{"compound": "SrCo2In9", "space_group": "No. 191", "method": "DFT-PBEsol", "density [g/cm³]": 7.57, "energy above competing phases [meV/atom]": 18, "states at Fermi level [per eV per atom]": 0.32}
{"compound": "NbRu6Al5", "space_group": "No. 71", "method": "DFT-r2SCAN", "density [g/cm³]": 8.43, "energy above competing phases [meV/atom]": -9, "cohesive energy [eV/atom]": 5.91, "states at Fermi level [per eV per atom]": 0.65}
{"compound": "Na2Zn11Mo12O48", "space_group": "P1", "method": "DFT-HSE06", "density [g/cm³]": 4.15, "energy above competing phases [meV/atom]": 5}
{"compound": "ScAsS", "space_group": "No. 62", "method": "DFT-r2SCAN", "density [g/cm³]": 4.62, "energy above competing phases [meV/atom]": 55, "cohesive energy [eV/atom]": 4.80, "states at Fermi level [per eV per atom]": 0.01}
{"compound": "ZnRh2O4 spinel", "method": "DFT-r2SCAN", "density [g/cm³]": 7.20, "energy above competing phases [meV/atom]": -37, "cohesive energy [eV/atom]": 4.53}
{"compound": "γ-LiBO2", "method": "DFT-r2SCAN", "density [g/cm³]": 2.90, "energy above competing phases [meV/atom]": -25, "cohesive energy [eV/atom]": 5.92, "experimental value": "LiBO2 (phase not stated): density = 2.18 g/cm³ (298 K, monoclinic)"}
{"compound": "T1-Mo5Si3", "method": "DFT-r2SCAN", "density [g/cm³]": 8.23, "energy above competing phases [meV/atom]": -28, "cohesive energy [eV/atom]": 5.67, "states at Fermi level [per eV per atom]": 0.50, "experimental value": "density = 8.24 g/cm³ (tetragonal)"}
{"compound": "Sc2ZrTe4", "space_group": "No. 12", "method": "r2SCAN+rVV10", "density [g/cm³]": 5.82, "energy above competing phases [meV/atom]": 30, "cohesive energy [eV/atom]": 4.80, "states at Fermi level [per eV per atom]": 0.23}
{"compound": "Pd2Bi", "space_group": "No. 139", "method": "r2SCAN+rVV10", "density [g/cm³]": 12.73, "energy above competing phases [meV/atom]": 27, "cohesive energy [eV/atom]": 4.04, "states at Fermi level [per eV per atom]": 0.38}
{"compound": "TmZnAsO", "space_group": "No. 129", "method": "DFT-r2SCAN", "density [g/cm³]": 8.13, "energy above competing phases [meV/atom]": -4}
{"compound": "ordered Hf0.8Zr0.2C", "space_group": "No. 87", "method": "DFT-r2SCAN", "density [g/cm³]": 11.40, "energy above competing phases [meV/atom]": 3, "cohesive energy [eV/atom]": 7.99, "states at Fermi level [per eV per atom]": 0.12}
{"compound": "Y10Ge3Bi3", "space_group": "P-62m", "method": "DFT-r2SCAN", "density [g/cm³]": 6.63, "energy above competing phases [meV/atom]": 51, "cohesive energy [eV/atom]": 4.59, "states at Fermi level [per eV per atom]": 0.66}
{"compound": "BaLaSi2", "space_group": "Cmcm", "method": "DFT-r2SCAN", "density [g/cm³]": 4.65, "energy above competing phases [meV/atom]": -19, "cohesive energy [eV/atom]": 4.51, "states at Fermi level [per eV per atom]": 0.20}
{"compound": "SrCaPb", "space_group": "No. 62", "method": "DFT-r2SCAN", "density [g/cm³]": 5.20, "energy above competing phases [meV/atom]": -34, "cohesive energy [eV/atom]": 3.00}
{"compound": "ZrVAs", "space_group": "No. 139", "method": "DFT-r2SCAN", "density [g/cm³]": 7.14, "energy above competing phases [meV/atom]": -78, "cohesive energy [eV/atom]": 5.39, "states at Fermi level [per eV per atom]": 0.52}
{"compound": "Au2O3", "space_group": "No. 43", "method": "DFT-r2SCAN", "density [g/cm³]": 11.08, "energy above competing phases [meV/atom]": -46, "cohesive energy [eV/atom]": 3.22, "experimental value": "density = 10.61 g/cm³"}
{"compound": "Sc6Sb5Te", "space_group": "No. 12", "method": "r2SCAN+rVV10", "density [g/cm³]": 5.54, "energy above competing phases [meV/atom]": -3, "cohesive energy [eV/atom]": 4.67, "states at Fermi level [per eV per atom]": 0.23}
{"compound": "CsScO2", "space_group": "No. 227", "method": "DFT-r2SCAN", "density [g/cm³]": 3.81, "energy above competing phases [meV/atom]": 65, "cohesive energy [eV/atom]": 5.45}
{"compound": "Ba4SnAs4", "space_group": "No. 137", "method": "r2SCAN+rVV10", "density [g/cm³]": 5.10, "energy above competing phases [meV/atom]": 24, "cohesive energy [eV/atom]": 3.92}
{"compound": "LaMn4Al8", "space_group": "No. 139", "method": "DFT-r2SCAN", "density [g/cm³]": 4.53, "energy above competing phases [meV/atom]": 17, "cohesive energy [eV/atom]": 3.85, "states at Fermi level [per eV per atom]": 0.35}
{"compound": "beta-SnS", "method": "rev-vdW-DF2", "density [g/cm³]": 5.18, "energy above competing phases [meV/atom]": 11, "experimental value": "SnS (orthorhombic, Pnma): density = 5.22 g/cm³ (298 K)"}
{"compound": "ZrRhCu", "space_group": "No. 63", "method": "DFT-r2SCAN", "density [g/cm³]": 8.86, "energy above competing phases [meV/atom]": 9, "cohesive energy [eV/atom]": 5.58, "states at Fermi level [per eV per atom]": 0.64}
{"compound": "ZnSnAsP", "space_group": "No. 24", "method": "DFT-r2SCAN", "density [g/cm³]": 5.04, "energy above competing phases [meV/atom]": 5, "cohesive energy [eV/atom]": 3.01}
{"compound": "Pd9ZnSb2", "space_group": "No. 123", "method": "DFT-r2SCAN", "density [g/cm³]": 11.20, "energy above competing phases [meV/atom]": 25, "cohesive energy [eV/atom]": 4.01, "states at Fermi level [per eV per atom]": 0.273}